Computed values

Ge dangling bond with mixed back-bonding (two Si, one Ge) near SiO2-covered relaxed Si0.5Ge0.5(001), 1.4 Å into the Si0.5Ge0.5 from interface 1, total charge +1, reaction: Ge-H + H in a bond of the channel → bare Ge + H2
functional: r²SCAN + transition-state theory with a kT/h prefactor
remark: one path at one site in one model; the same calculation in HSE06 missed its lab check
order of magnitude, log10(k/s⁻¹), of the forward rate with zero-point vibrational energy correction at 125 °C: 4.6
order of magnitude, log10(k/s⁻¹), of the forward rate with zero-point vibrational energy correction at 400 °C: 8.3
decadic logarithm of the ZPVE-corrected rate constant of the reverse reaction in s⁻¹ at 125 °C: 2.9
decadic logarithm of the ZPVE-corrected rate constant of the reverse reaction in s⁻¹ at 400 °C: 7.2

a C dangling bond (backed by three Si) near the interface of SiO2 on the polar faces of 4H-SiC, 0.8 Å into the 4H-SiC from interface 2, the C face, (000-1), of 4H-SiC against SiO2, total charge 0, reaction: C-H + NH3 → C-NH2 + H2
functional: r²SCAN + transition-state theory with a kT/h prefactor
remark: one path at one site in one model; not checked against measurements
order of magnitude, log10(k/s⁻¹), of the forward rate with zero-point vibrational energy correction at 125 °C: -46.7
order of magnitude, log10(k/s⁻¹), of the forward rate with zero-point vibrational energy correction at 400 °C: -22.1
decadic logarithm of the ZPVE-corrected rate constant of the reverse reaction in s⁻¹ at 125 °C: -28.5
decadic logarithm of the ZPVE-corrected rate constant of the reverse reaction in s⁻¹ at 400 °C: -11.3

near-interface Si dangling bond with three Si back-bonds at HfO2/Si(001), 0.6 Å into the Si from interface 1, the upper (001) face of Si against HfO2, total charge -1, reaction: Si-H + H in a bond of the channel → bare Si + H2
functional: r²SCAN + transition-state theory with a kT/h prefactor
remark: one path at one site in one model; the same calculation in HSE06 missed its lab check
order of magnitude, log10(k/s⁻¹), of the forward rate with zero-point vibrational energy correction at 125 °C: 4.4
order of magnitude, log10(k/s⁻¹), of the forward rate with zero-point vibrational energy correction at 400 °C: 8.1

an O vacancy near the interface of GeO2 on Ge(001), 2.1 Å into the amorphous GeO2 from interface 1, total charge +1, reaction: Ge-H-Ge → Ge-Ge + H on a nearby anion
functional: r²SCAN + transition-state theory with a kT/h prefactor
remark: one path at one site in one model; not checked against measurements
order of magnitude, log10(k/s⁻¹), of the forward rate with zero-point vibrational energy correction at 125 °C: -2.8
order of magnitude, log10(k/s⁻¹), of the forward rate with zero-point vibrational energy correction at 400 °C: 3.8

•Si≡O3 defect near the SiO2/Si(001) interface, 3.1 Å into the amorphous SiO2 from interface 1, total charge 0, reaction: Si• + HF → Si-F + H
functional: LC-ωPBE + transition-state theory with a kT/h prefactor
remark: one path at one site in one model; not checked against measurements
order of magnitude, log10(k/s⁻¹), of the forward rate with zero-point vibrational energy correction at 125 °C: 3.3
order of magnitude, log10(k/s⁻¹), of the forward rate with zero-point vibrational energy correction at 400 °C: 7.4